Compound & Space group & Method & Remark & Result \\
\hline
Mg$_2$Rh$_3$In & Cmmm, #65 & r2SCAN meta-GGA & - & single-crystal elastic constant C11 256 GPa; single-crystal elastic constant C12 73.8 GPa; single-crystal elastic constant C13 106 GPa; single-crystal elastic constant C22 246 GPa; single-crystal elastic constant C23 105 GPa; single-crystal elastic constant C33 222 GPa \\
YZrAl4 & F-43m & r2SCAN meta-GGA & - & single-crystal elastic constant C11 229 GPa; single-crystal elastic constant C12 38.5 GPa; single-crystal elastic constant C44 80.5 GPa \\
CuGeON & Pmc2$_1$, #26 & r2SCAN meta-GGA & - & single-crystal elastic constant C44 100 GPa; single-crystal elastic constant C55 20.3 GPa; single-crystal elastic constant C66 41.7 GPa \\
ordered Hf$_{1.5}$Zr$_{0.5}$Ge & Fmm2, #42 & r2SCAN meta-GGA & - & single-crystal elastic constant C44 88.6 GPa; single-crystal elastic constant C55 116 GPa; single-crystal elastic constant C66 117 GPa \\
K$_3$GdAs$_2$S$_8$ & C2/c, #15 & r2SCAN+rVV10 & - & single-crystal elastic constant C11 38.2 GPa; single-crystal elastic constant C12 12.0 GPa; single-crystal elastic constant C13 16.6 GPa; single-crystal elastic constant C22 28.2 GPa; single-crystal elastic constant C23 9.3 GPa; single-crystal elastic constant C33 44.5 GPa \\
YAuGeTe$_3$ & P2$_1$/m, #11 & r2SCAN+rVV10 & elastically unstable & single-crystal elastic constant C44 24.1 GPa; single-crystal elastic constant C55 15.3 GPa; single-crystal elastic constant C66 -9.8 GPa; single-crystal elastic constant C15 0.1 GPa; single-crystal elastic constant C25 -4.7 GPa; single-crystal elastic constant C35 1.7 GPa \\
CeNi2Al3 & P6/mmm & r2SCAN meta-GGA & - & single-crystal elastic constant C11 202 GPa; single-crystal elastic constant C12 60.4 GPa; single-crystal elastic constant C13 70.7 GPa; single-crystal elastic constant C33 231 GPa; single-crystal elastic constant C44 87.4 GPa \\
Cu$_2$ZnSnSeS$_3$ & P1, #1 & r2SCAN meta-GGA & - & single-crystal elastic constant C45 0.4 GPa; single-crystal elastic constant C46 0.8 GPa; single-crystal elastic constant C56 0.0 GPa \\
aluminum chloride AlCl₃ & #12 & r2SCAN+rVV10 & - & single-crystal elastic constant C44 5.5 GPa; single-crystal elastic constant C55 5.6 GPa; single-crystal elastic constant C66 28.8 GPa; single-crystal elastic constant C15 1.2 GPa; single-crystal elastic constant C25 -1.6 GPa; single-crystal elastic constant C35 -0.3 GPa \\
Ti2CrRh & P4/mmm & r2SCAN meta-GGA & - & single-crystal elastic constant C11 288 GPa; single-crystal elastic constant C12 123 GPa; single-crystal elastic constant C13 97.1 GPa; single-crystal elastic constant C33 295 GPa; single-crystal elastic constant C44 88.7 GPa; single-crystal elastic constant C66 84.6 GPa \\
Rh$_2$AuZn$_3$ & Cmmm, #65 & r2SCAN meta-GGA & - & single-crystal elastic constant C44 94.2 GPa; single-crystal elastic constant C55 98.0 GPa; single-crystal elastic constant C66 60.8 GPa \\
Bi2S3 & C2/m & r2SCAN+rVV10 & - & single-crystal elastic constant C11 103 GPa; single-crystal elastic constant C12 32.2 GPa; single-crystal elastic constant C13 32.2 GPa; single-crystal elastic constant C22 89.9 GPa; single-crystal elastic constant C23 37.9 GPa; single-crystal elastic constant C33 79.1 GPa \\
BaScBi2 & C2/m & r2SCAN+rVV10 & - & single-crystal elastic constant C44 18.1 GPa; single-crystal elastic constant C55 27.3 GPa; single-crystal elastic constant C66 21.1 GPa; single-crystal elastic constant C15 -1.7 GPa; single-crystal elastic constant C25 3.4 GPa; single-crystal elastic constant C35 -6.2 GPa \\
Ba$_2$SrGa$_2$O$_6$ & I4/mmm, #139 & r2SCAN meta-GGA & - & single-crystal elastic constant C11 180 GPa; single-crystal elastic constant C12 131 GPa; single-crystal elastic constant C13 56.9 GPa; single-crystal elastic constant C33 178 GPa; single-crystal elastic constant C44 46.0 GPa; single-crystal elastic constant C66 117 GPa \\
AuSn$_3$P$_2$ & I4/mmm, #139 & r2SCAN meta-GGA & - & single-crystal elastic constant C11 128 GPa; single-crystal elastic constant C12 78.0 GPa; single-crystal elastic constant C13 37.6 GPa; single-crystal elastic constant C33 167 GPa; single-crystal elastic constant C44 20.4 GPa; single-crystal elastic constant C66 64.7 GPa \\
SrYZn$_{10}$ & Pmmm, #47 & r2SCAN meta-GGA & - & single-crystal elastic constant C11 169 GPa; single-crystal elastic constant C12 44.2 GPa; single-crystal elastic constant C13 44.5 GPa; single-crystal elastic constant C22 122 GPa; single-crystal elastic constant C23 52.3 GPa; single-crystal elastic constant C33 125 GPa \\
HfZr$_6$Zn$_2$ & P$\bar{1}$, #2 & r2SCAN meta-GGA & - & single-crystal elastic constant C24 -15.1 GPa; single-crystal elastic constant C25 -3.8 GPa; single-crystal elastic constant C26 12.3 GPa; single-crystal elastic constant C34 2.9 GPa; single-crystal elastic constant C35 -7.5 GPa; single-crystal elastic constant C36 -5.1 GPa \\
MnGa$_2$Al$_6$ & P$\bar{6}$2m, #189 & r2SCAN meta-GGA & - & single-crystal elastic constant C11 134 GPa; single-crystal elastic constant C12 61.6 GPa; single-crystal elastic constant C13 67.2 GPa; single-crystal elastic constant C33 115 GPa; single-crystal elastic constant C44 35.6 GPa \\
Rb$_2$CeUN$_4$ & P2/m, #10 & r2SCAN meta-GGA & - & single-crystal elastic constant C46 -6.0 GPa \\
Ca$_4$RhPd & C2/c, #15 & r2SCAN meta-GGA & - & single-crystal elastic constant C11 71.0 GPa; single-crystal elastic constant C12 17.1 GPa; single-crystal elastic constant C13 21.4 GPa; single-crystal elastic constant C22 65.6 GPa; single-crystal elastic constant C23 22.4 GPa; single-crystal elastic constant C33 72.3 GPa \\
K$_3$Na$_2$SnAs$_3$ & Cmce, #64 & r2SCAN+rVV10 & - & single-crystal elastic constant C44 11.9 GPa; single-crystal elastic constant C55 9.2 GPa; single-crystal elastic constant C66 20.6 GPa \\
BaCaZnP$_2$ & Cmc2$_1$, #36 & r2SCAN+rVV10 & - & single-crystal elastic constant C11 120 GPa; single-crystal elastic constant C12 41.4 GPa; single-crystal elastic constant C13 27.8 GPa; single-crystal elastic constant C22 103 GPa; single-crystal elastic constant C23 35.7 GPa; single-crystal elastic constant C33 70.5 GPa \\
ScGaTe$_3$ & Pnma, #62 & r2SCAN+rVV10 & - & single-crystal elastic constant C11 40.0 GPa; single-crystal elastic constant C12 16.0 GPa; single-crystal elastic constant C13 19.6 GPa; single-crystal elastic constant C22 75.3 GPa; single-crystal elastic constant C23 10.3 GPa; single-crystal elastic constant C33 39.8 GPa \\
SrAuIn$_4$ & Cmcm, #63 & r2SCAN meta-GGA & - & single-crystal elastic constant C44 19.5 GPa; single-crystal elastic constant C55 36.1 GPa; single-crystal elastic constant C66 17.1 GPa \\